DFT results

rhombohedral CS14 (R-3m, no. 166) was studied in evGW0@r²SCAN, where its computed bandgap equals 4.62 eV. Within r2SCAN, orthorhombic BeAg2TiTe4 (Ama2, no. 40) is found to have an E_f of -0.35 eV per atom. tetragonal In6AlN7 (I4/mmm, no. 139) was studied in PET-OMat-S (machine-learned potential), where its E_f equals 0.12 eV per atom. hexagonal NbPd2Al (P63/mmc, no. 194) was studied in PET-OMAD-S (machine-learned potential), where its E_f equals -0.51 eV per atom.